Computed values

At the HSEsol level, a nanosheet of Cd$_2$PCl (in-plane uniaxial ε = +2.4%, ⊥ shortest lattice translation, other dimensions kept constant) (remark: doubtful) shows an EA of 4.4 eV. According to DFT (LDA), a nanosheet of ZrSSe (remark: doubtful) has an EA of 5.4 eV. At the rev-vdW-DF2 level, a sheet of BaGeO2 shows an EA of 1.5 eV. At the PBE+D3(BJ) level, a sheet of Sb2OTe2 (+0.75% biaxial strain in its plane) shows an EA of 3.7 eV. According to DFT-PBE, a nanosheet of LiBiBr$_4$ has an EA of 4.6 eV. At the HSE06@PBE level, a sheet of WSeTe (+2.25% uniaxial strain along a shortest lattice vector, other dimensions held) (remark: doubtful) shows an EA of 3.6 eV. At the DFT-PBEsol level, a nanosheet of BiAs$_5$Se$_2$Te$_7$ (remark: doubtful) shows an EA of 4.5 eV. According to DFT-HSE06, a nanosheet of ScSbTe$_3$ has an EA of 4.6 eV. At the PBE0@PBE level, a nanosheet of HfPtS$_2$Se$_2$ (biaxial strain ε$_∥$ = +1.6%) (remark: doubtful) shows an EA of 4.7 eV. According to DFT-PBE, a nanosheet of SnBiSbSe$_4$ (remark: doubtful) has an EA of 5.0 eV. According to RPBE, a sheet of WMoS4 (-1.5% biaxial strain in its plane) has an EA of 3.7 eV. At the DFT-HSE06 level, a nanosheet of Zr$_4$S$_5$Se$_3$ shows an EA of 5.0 eV. According to DFT (LDA), a nanosheet of Sn$_2$SeS has an EA of 3.5 eV. At the DFT-PBEsol level, a nanosheet of WMo$_3$O$_{12}$ (remark: doubtful) shows an EA of 8.0 eV. According to HSE06@PBE, a nanosheet of InI has an EA of 2.5 eV. According to DFT-PBE, a nanosheet of PbO has an EA of 2.0 eV. At the RPBE level, a nanosheet of ZrSnS$_4$ shows an EA of 6.3 eV. According to LAK, a nanosheet of SrBiO$_2$F has an EA of 2.9 eV. According to DFT-PBEsol, a nanosheet of WTe$_2$ has an EA of 3.5 eV. According to HSE03, a nanosheet of HfZrS$_2$Se$_2$ (biaxial strain ε$_∥$ = +1%) has an EA of 5.0 eV. According to DFT-PBE, a nanosheet of W$_3$S$_4$Se$_2$ (remark: doubtful) has an EA of 3.2 eV. At the DFT-PBE level, a nanosheet of HfSSe (biaxial strain ε$_∥$ = +2.4%) (remark: doubtful) shows an EA of 4.9 eV. According to DFT-PBE, a nanosheet of InSe (in-plane uniaxial ε = +2.4%, ⊥ shortest lattice translation) has an EA of 4.6 eV. According to optB86b-vdW, a nanosheet of SnGeRhVSe$_6$ (remark: doubtful) has an EA of 4.3 eV.